First-principles data

Crystal  Space group  System  Method  Remark  Result
tetragonal Na2InGaSe4  I-4, tetragonal  at 1.5 GPa  PBE0-1/3  -  computed Eg^dir 3.864 eV
In7P2As2Sb3  R3m  -  rev-vdW-DF2  doubtful: it includes the strain energy of another functional's geometry  heat of formation -0.1 eV per atom